| Crystal | Case | Theory | Remark | Result |
|---|---|---|---|---|
| CH2NH* → CH2* + NH* on Ru(10-15) | - | RPBE//rev-vdW-DF2 | - | activation barrier from the adsorbed reactant 1.47 eV; energy of the transition state relative to the gas-phase reactant -0.17 eV |
| the reaction N2H4* → NH2NH* + H* on Ir(111) precovered with 1.9 (MeCp) per nm² | 1.61 nm² cell | RPBE//rev-vdW-DF2 | - | activation barrier from the adsorbed reactant 0.84 eV; reverse activation barrier from the separately adsorbed products 0.77 eV |
| SiHCl3* dissociation to SiHCl2* + Cl* at the (111) surface of nickel | - | optB88-vdW//rev-vdW-DF2 | the same calculation in rev-vdW-DF2 missed its lab check; it probably has a faster way to split; the saddle is mainly another motion than the bond's breaking | activation barrier from the adsorbed reactant 0.37 eV; energy of the transition state relative to the gas-phase reactant -0.19 eV |
| reaction Sc(Me-amd)* → Sc(CH3NC(CH3)NCH2)* + H* on Al/Sc-terminated Al3Sc(111) | Me-amd: N,N'-dimethylacetamidinate | optB88-vdW//rev-vdW-DF2 | the same calculation in rev-vdW-DF2 missed its lab check | activation barrier from the adsorbed reactant 1.01 eV |
| reaction (Cp)* → cyclo[CCHCHCHCH]* + H* on Al/Ni-terminated NiAl(110) precovered with 12.8 Al per nm² | slab cell with a surface area of 0.94 nm² | optB88-vdW//rev-vdW-DF2 | the same calculation in rev-vdW-DF2 missed its lab check on clean surfaces' barriers; the surface itself rearranges | activation barrier from the adsorbed reactant 1.63 eV |
| surface reaction Al(N(CH3)2)Br2(ads) → Al(N(CH3)2)Br(ads) + Br(ads) on aluminum-terminated Al3Ti(110) | - | r²SCAN+rVV10//rev-vdW-DF2 | the same calculation in rev-vdW-DF2 missed its lab check | activation barrier from the adsorbed reactant 0.18 eV; energy of the transition state relative to the gas-phase reactant -2.50 eV |
| elementary step TaH(CH3)3Cl* + * → Ta(CH3)3Cl* + H* on Al3Ta(110) with Al termination | - | RPBE//rev-vdW-DF2 | - | activation barrier from the adsorbed reactant 0.54 eV |
| the reaction CH3NH* → CH2NH* + H* on Si/Ti-terminated Ti5Si3(0001) | - | RPBE//rev-vdW-DF2 | its magnetic state may differ from rev-vdW-DF2's; the program warned about an electronic state | activation barrier from the adsorbed reactant 0.88 eV |
| CH2CH* dissociation to CH2* + CH* on β-Mo2N(001) (Mo/N termination) | - | rev-vdW-DF2 | this method missed its lab check | activation barrier from the adsorbed reactant 0.76 eV |
| elementary step CH3Cl* + * → CH3* + Cl* on Mo3Si(110) with Si termination | - | rev-vdW-DF2 | this method missed its lab check | activation barrier from the adsorbed reactant 0.93 eV; energy of the transition state relative to the gas-phase reactant 0.41 eV |
| CH2C(O)CHCO* dissociation to CHC(O)CHCO* + H* at the (0001) surface of cobalt | - | optB88-vdW//rev-vdW-DF2 | the same calculation in rev-vdW-DF2 missed its lab check | activation barrier from the adsorbed reactant 0.87 eV |
| H loss from cyclo[C(O)CHCHCHCHCHCHCH]* to the surface, giving cyclo[C(O)CCHCHCHCHCHCH]* + H*, on Cu(111) | - | optB88-vdW//rev-vdW-DF2 | the same calculation in rev-vdW-DF2 missed its lab check | activation barrier from the adsorbed reactant 1.40 eV |
| SiClN(CH3)2* dissociation to N(CH3)2* + SiCl* over the Ru/Si-terminated CsCl-type RuSi(110) slab | - | rev-vdW-DF2 | this method missed its lab check | activation barrier from the adsorbed reactant 1.08 eV |
| CH3OH(ads) → CH3O(ads) + H(ads) on Rh(111) at a CO precoverage of 6.0 nm⁻² | slab cell with a surface area of 1.01 nm² | r²SCAN+rVV10//rev-vdW-DF2 | the same calculation in rev-vdW-DF2 missed its lab check on clean surfaces' barriers; the slab's lower magnetic state isn't used | activation barrier from the adsorbed reactant 1.33 eV; reverse activation barrier from the separately adsorbed products 1.37 eV; energy of the transition state less that on the clean surface, both relative to the gas -0.01 eV |
| the reaction Ta((CH3)3CN)(N(CH3)2)N* → Ta((CH3)3CN)(N(CH3)2)* + N* on N-terminated ε-TaN(10-11) | - | rev-vdW-DF2 | this method missed its lab check | activation barrier from the adsorbed reactant 1.18 eV |
| AlClI* → AlCl* + I* on the Al-terminated θ-CuAl2(001) surface | - | RPBE//rev-vdW-DF2 | the saddle has no imaginary mode on a rigid slab; the top lies below the separated reactants or products | activation barrier from the adsorbed reactant 0.25 eV |
| MoSi2(10-11) surface reaction HCO* → CO* + H* (hexagonal crystal structure, Si-terminated slab) | - | rev-vdW-DF2 | this method missed its lab check; the saddle has no imaginary mode on a rigid slab; a much lower path may exist; the saddle is mainly another motion than the bond's breaking | activation barrier from the adsorbed reactant 1.25 eV |
| the reaction SiCl3N(CH3)2* → N(CH3)2* + SiCl3* on Ni/Si-terminated NiSi(111) | - | RPBE//rev-vdW-DF2 | only an estimate, as no saddle converged; further bonds break past the saddle; the reactant is unbound in this method, so this means little | activation barrier from the adsorbed reactant 0.92 eV |
| decomposition of adsorbed Al(N(CH3)2)2I to adsorbed Al(N(CH3)2)2 and adsorbed I on γ-TiAl(110) with Al termination | - | rev-vdW-DF2 | this method missed its lab check | activation barrier from the adsorbed reactant 0.22 eV; energy of the transition state relative to the gas-phase reactant -2.69 eV |
| the reaction OSiO* → SiO* + O* on Si-terminated TaSi2(10-12) | - | optB88-vdW//rev-vdW-DF2 | the same calculation in rev-vdW-DF2 missed its lab check | activation barrier from the adsorbed reactant 0.56 eV |
| reaction Mo((CH3)3CN)(N(CH3)2)* → Mo((CH3)3CN)* + N(CH3)2* on Si-terminated Mo5Si3(110) | - | RPBE//rev-vdW-DF2 | a ligand is bound by another atom than usual; the barrier may be too low, as DFT didn't follow the whole path | activation barrier from the adsorbed reactant 0.54 eV |
| CH3CCH3(ads) → CH3CCH2(ads) + H(ads) on C54-TiSi2(131) (Si/Ti termination, a < b < c) | - | optB88-vdW//rev-vdW-DF2 | the same calculation in rev-vdW-DF2 missed its lab check | activation barrier from the adsorbed reactant 0.51 eV |
| the reaction IrCl(CO)2* → Ir(CO)2* + Cl* on Al/Ir-terminated IrAl(110) | - | r²SCAN+rVV10//rev-vdW-DF2 | the same calculation in rev-vdW-DF2 missed its lab check | activation barrier from the adsorbed reactant 0.35 eV |
| the reaction Al(N(CH3)2)Cl2* → Al(N(CH3)2)Cl* + Cl* on Al/Co-terminated CoAl(110) | - | RPBE//rev-vdW-DF2 | - | activation barrier from the adsorbed reactant 0.06 eV; energy of the transition state relative to the gas-phase reactant -0.88 eV |
| CH2CH* decomposition to CH2* + CH* on an Ni-terminated δ-Ni2Si(100) slab with axes labelled so that b < a < c | - | optB88-vdW//rev-vdW-DF2 | the same calculation in rev-vdW-DF2 missed its lab check | activation barrier from the adsorbed reactant 1.39 eV |
| the reaction CH3N(CH)CHCHNCH3* → CH3NCHCH* + CH3NCH* on Co/Si-terminated CoSi(100) | - | rev-vdW-DF2 | this method missed its lab check | activation barrier from the adsorbed reactant 1.10 eV |
| transformation of surface-bound Ti(NH3)Br2 into surface-bound Ti(HBr)(NH2)Br on the nitrogen/titanium-terminated (100) face of TiN | - | r²SCAN+rVV10//rev-vdW-DF2 | the same calculation in rev-vdW-DF2 missed its lab check | activation barrier from the adsorbed reactant 1.75 eV |
| AlBr3* dissociation to AlBr2* + Br* at the (111) surface of molybdenum | - | RPBE//rev-vdW-DF2 | - | activation barrier from the adsorbed reactant 0.14 eV; energy of the transition state relative to the gas-phase reactant -2.92 eV |
| SiClN(CH3)2* dissociation to N(CH3)2* + SiCl* on NiSi2(111)-Si | - | optB88-vdW//rev-vdW-DF2 | the same calculation in rev-vdW-DF2 missed its lab check | activation barrier from the adsorbed reactant 0.38 eV |
| elementary step HN(CH3)2* + * → N(CH3)2* + H* on CoSi2(111) with Si termination | - | rev-vdW-DF2 | this method missed its lab check | activation barrier from the adsorbed reactant 0.92 eV; energy of the transition state relative to the gas-phase reactant -0.32 eV |
| reaction ring-C6* → chain-C6* on Si-terminated IrSi(011) (axes b < a < c) | chain-C6: a chain of bare carbon atoms, ring-C6: a ring of bare carbon atoms | r²SCAN+rVV10//rev-vdW-DF2 | the same calculation in rev-vdW-DF2 missed its lab check | activation barrier from the adsorbed reactant 0.92 eV |
| dissociation AlH(Me-amd)* → AlH* + Me-amd* on the Al/Rh-terminated RhAl(110) surface | Me-amd: N,N'-dimethylacetamidinate | rev-vdW-DF2 | this method missed its lab check; a much lower path may exist; DFT didn't follow the whole path | activation barrier from the adsorbed reactant 2.01 eV |